Calculated properties

Calculations on tetragonal dinickel boride (I4/mcm) (under biaxial strain of -1% in the (001) plane) with WC yield a mean density of states in a window of roughly ±0.2 eV centred on EF of 0.580 states/eV per atom.
Calculations on rhombohedral Ta2GaC (R-3m) with vdW-DF yield a mean density of states in a window of roughly ±0.2 eV centred on EF of 0.462 states/eV per atom and a Fermi velocity averaged over the Fermi surface of 5.054 10⁵ m/s.